First-principles data

According to HSE06 hybrid DFT, La incorporated on the Ca sublattice in CaC6 [P63/mmc, hexagonal] (sublattice concentration 1/8) has a N(E) within ~0.4 eV of EF of 0.175 states/eV per atom. At the MS1 level, Ga substituting for Zn in Sr4Zn [I4/mmm] (1 in 5) shows a N(E) within ~0.4 eV of EF of 1.004 states/eV per atom. At the HSE06+D3(BJ) level, In3Se4 [R-3m, rhombohedral] shows a N(E) within ~0.4 eV of EF of 0.152 states/eV per atom. According to DFT (PBEsol), a neutral Au-on-Cu antisite in Pd2Au3Cu [C2/m, monoclinic] (supercell size: 36 atoms) has a N(E) within ~0.4 eV of EF of 0.459 states/eV per atom. At the optB88-vdW level, Nb2AlC MAX phase [P63/mmc, hexagonal] shows a N(E) within ~0.4 eV of EF of 0.371 states/eV per atom. According to HSE06 hybrid DFT, In incorporated on the Mg sublattice in CaMg2Rh [Pnma, orthorhombic] (sublattice concentration 1/16) has a N(E) within ~0.4 eV of EF of 0.406 states/eV per atom. At the DFT (PBEsol) level, Pd13Si2 [P-1, triclinic] shows a N(E) within ~0.4 eV of EF of 0.866 states/eV per atom, a Hill shear modulus of 42.47 GPa, a polycrystalline Young's modulus (Hill) of 118.5 GPa, a Poisson's ratio (Hill) of 0.396, an aggregate compressional wave velocity VP of 4.700 km s⁻¹ and a shear sound speed (polycrystalline) of 1.953 km s⁻¹. According to HSE06 hybrid DFT, Ag incorporated on the Cu sublattice (12-fold site) in Cu7Al6 [R-3m, rhombohedral] (sublattice concentration 1/28) (remark: doubtful) has a N(E) within ~0.4 eV of EF of 0.246 states/eV per atom. At the v2-sregTM level, gersdorffite-P213 (NiAsS) shows a N(E) within ~0.4 eV of EF of 0.510 states/eV per atom. According to r2SCAN meta-GGA, Heusler MnCo2Sn has a N(E) within ~0.4 eV of EF of 0.560 states/eV per atom and a largest local magnetic moment (spin contribution) of 3.465 μB. As measured, it has an ordered moment of 3.6 μB (L2_1, for Mn). According to BEEF-vdW, Ni12Zn3Ge [Im-3m] has a N(E) within ~0.4 eV of EF of 1.051 states/eV per atom, an electron spin polarization in an energy window around EF of -35.74 % and a largest local magnetic moment (spin contribution) of 0.361 μB. According to optB86b-vdW, a neutral Zr interstitial in ZrPd5As [P4/mmm, tetragonal] (supercell size: 28 atoms) has a N(E) within ~0.4 eV of EF of 0.521 states/eV per atom. At the DFT-LDA level, neutral O at an interstitial site in ScBiSe [P4/nmm, tetragonal] (supercell size: 24 atoms) shows a N(E) within ~0.4 eV of EF of 0.409 states/eV per atom. At the rMS-RPBEl level, La incorporated on the Mo sublattice in D019 MoIr3 (sublattice concentration 1/6) shows a N(E) within ~0.4 eV of EF of 0.561 states/eV per atom. According to vdW-DF-cx, TaW4N5 [P-6m2, hexagonal] has a N(E) within ~0.4 eV of EF of 0.445 states/eV per atom. At the DFT (PBEsol) level, a neutral Sc vacancy (site 1 of 3) in Sc2ZrCo3 [P-3m1, trigonal] (supercell size: 36 atoms) shows a N(E) within ~0.4 eV of EF of 0.670 states/eV per atom, an electron spin polarization in an energy window around EF of 7.10 %, a total magnetization of the cell of 3.887 μB and a largest local magnetic moment (spin contribution) of 0.406 μB.